Simulation summary

When YCuS₂(100) grown on monoclinic Ga₂O₃(100) is calculated with r2SCAN+rVV10 with HSE06 band edges, the valence offset (film less substrate) is 2.72 eV and the conduction offset (film less substrate) is 1.21 eV.

We ran r2SCAN+rVV10 with HSE06 band edges on LiZnP(110) grown on AlInP₂(100) [zincblende (110)] and found that its valence offset (film less substrate) is 0.550 eV and its conduction offset (film less substrate) is 0.215 eV.

When I4/mmm Sr4P2O(001) on P63/mmc WSe2(0001) is calculated with r2SCAN+rVV10 with HSE06 band edges, the valence offset (film less substrate) is 0.617 eV and the conduction offset (film less substrate) is 1.11 eV.

When Ba₂MgWO₆(100) grown on BaZrN₂(001) is calculated with r2SCAN+rVV10 with HSE06 band edges, the valence offset (film less substrate) is -1.76 eV and the conduction offset (film less substrate) is 0.542 eV.

When Fd-3m C(110) on R-3 Ba2BiSbO6(10-14) is calculated with r2SCAN+rVV10 with HSE06 band edges, the valence offset (film less substrate) is -0.0542 eV and the conduction offset (film less substrate) is 2.55 eV.

We ran r2SCAN+rVV10 with HSE06 band edges on Ba₃P₄(110) grown on monoclinic Ga₂O₃(100) and found that its valence offset (film less substrate) is 3.79 eV and its conduction offset (film less substrate) is 0.698 eV.

When ZnGeP₂(110) grown on KBr(110) is calculated with r2SCAN+rVV10 with HSE06 band edges, the valence offset (film less substrate) is 2.33 eV and the conduction offset (film less substrate) is -1.32 eV.

We ran r2SCAN+rVV10 with HSE06 band edges on SrMg₂Bi₂(0001) grown on Cs₂SnCl₆(111) and found that its valence offset (film less substrate) is 4.24 eV and its conduction offset (film less substrate) is 0.884 eV.

We ran r2SCAN+rVV10 with HSE06 band edges on P-4m2 Ga2AsP(100) [zincblende (110)] on P-43m Cu3TaSe4(110) and found that its valence offset (film less substrate) is 0.183 eV and its conduction offset (film less substrate) is -0.452 eV.

When KTbS₂(101̄1) grown on SnO₂(100) is calculated with r2SCAN+rVV10 with HSE06 band edges (remark: 4f levels left out), the valence offset (film less substrate) is 2.30 eV and the conduction offset (film less substrate) is 2.58 eV.

We ran r2SCAN+rVV10 with HSE06 band edges on ε-GaSe(0001) grown on Al₄C₃(0001) and found that its valence offset (film less substrate) is -0.829 eV and its conduction offset (film less substrate) is -1.19 eV.

We ran r2SCAN+rVV10 with HSE06 band edges on monoclinic Al₂O₃(100) grown on cubic ZnS(110) and found that its valence offset (film less substrate) is -1.16 eV and its conduction offset (film less substrate) is 2.08 eV.

We ran r2SCAN+rVV10 with HSE06 band edges on rhombohedral Ga₂O₃(011̄2) grown on CsCuO(100) and found that its valence offset (film less substrate) is -3.14 eV and its conduction offset (film less substrate) is -0.690 eV.

We ran r2SCAN+rVV10 with HSE06 band edges on RbLuS₂(0001) grown on Ag₃PS₄(100) and found that its valence offset (film less substrate) is 2.06 eV and its conduction offset (film less substrate) is 3.00 eV.

When F-43m VFeSb(100) on P42/nmc ZrO2(001) is calculated with r2SCAN+rVV10 with HSE06 band edges, the valence offset (film less substrate) is 3.70 eV and the conduction offset (film less substrate) is -0.548 eV.

We ran r2SCAN+rVV10 with HSE06 band edges on hexagonal GaN(112̄0) grown on Cu₂ZnSnS₄(100) and found that its valence offset (film less substrate) is -1.41 eV and its conduction offset (film less substrate) is 0.456 eV.

We ran r2SCAN+rVV10 with HSE06 band edges on CaZn₂P₂(101̄1) grown on Sb₂Se₃(100) and found that its valence offset (film less substrate) is 1.09 eV and its conduction offset (film less substrate) is 1.25 eV.

When Nb₂O₅(100) grown on TlF(100) is calculated with r2SCAN+rVV10 with HSE06 band edges, the valence offset (film less substrate) is -0.875 eV and the conduction offset (film less substrate) is -0.263 eV.

When SrHfO₃(010) grown on Ge(110), lattice match 4 is calculated with r2SCAN+rVV10 with HSE06 band edges, the valence offset (film less substrate) is -3.70 eV and the conduction offset (film less substrate) is 1.37 eV. In the lab, the interface of SrHfO3 with Ge shows a valence band offset of 3.27 eV (Ge's edge is the higher).

When GaS(0001) grown on ZnO(0001)A, lattice match 2 is calculated with r2SCAN+rVV10 with HSE06 band edges, the valence offset (film less substrate) is 1.55 eV and the conduction offset (film less substrate) is 1.31 eV.

When SrMg₂As₂(101̄1) grown on CuInS₂(103) is calculated with r2SCAN+rVV10 with HSE06 band edges, the valence offset (film less substrate) is -0.113 eV and the conduction offset (film less substrate) is 0.557 eV.

We ran r2SCAN+rVV10 with HSE06 band edges on R3m MoS2(0001) on F-43m GaAs(111)A, fit 3 and found that its valence offset (film less substrate) is -0.694 eV and its conduction offset (film less substrate) is -0.589 eV.

We ran r2SCAN+rVV10 with HSE06 band edges on BaNb₂O₆(001) grown on NaYS₂(101̄4) and found that its valence offset (film less substrate) is -1.96 eV and its conduction offset (film less substrate) is -0.797 eV.

We ran r2SCAN+rVV10 with HSE06 band edges on Pnma YF3(010) on Pm-3m CsPbBr3(100) and found that its valence offset (film less substrate) is -5.69 eV and its conduction offset (film less substrate) is 3.60 eV.

When I-42d CuGaSe2(101) on R-3 Ba2BiSbO6(10-14) is calculated with r2SCAN+rVV10 with HSE06 band edges, the valence offset (film less substrate) is 0.909 eV and the conduction offset (film less substrate) is -0.428 eV.

We ran r2SCAN+rVV10 with HSE06 band edges on CuAlTe₂(110) grown on CuInSe₂(110) and found that its valence offset (film less substrate) is 0.255 eV and its conduction offset (film less substrate) is 1.62 eV.

We ran r2SCAN+rVV10 with HSE06 band edges on MgB₉N(0001) grown on Ge(100) and found that its valence offset (film less substrate) is -1.14 eV and its conduction offset (film less substrate) is 0.543 eV.

When I4/mmm Sr3Ti2O7(001) on Pnnm RuP2(101) is calculated with r2SCAN+rVV10 with HSE06 band edges, the valence offset (film less substrate) is -1.65 eV and the conduction offset (film less substrate) is 0.760 eV.

We ran r2SCAN+rVV10 with HSE06 band edges on ErAuSn(100) grown on NaBr(100) (remark: 4f levels left out) and found that its valence offset (film less substrate) is 4.35 eV and its conduction offset (film less substrate) is -0.959 eV.

When MgWO₄(110) grown on Rb₂TeCl₆(110) is calculated with r2SCAN+rVV10 with HSE06 band edges, the valence offset (film less substrate) is -1.53 eV and the conduction offset (film less substrate) is 0.205 eV.

When I4/mmm K2HgO2(110) on P42/mnm MgF2(101) is calculated with r2SCAN+rVV10 with HSE06 band edges, the valence offset (film less substrate) is 3.40 eV and the conduction offset (film less substrate) is -2.94 eV.

When NaMgAs(101) grown on monoclinic Ga₂O₃(100) is calculated with r2SCAN+rVV10 with HSE06 band edges, the valence offset (film less substrate) is 3.65 eV and the conduction offset (film less substrate) is 1.23 eV.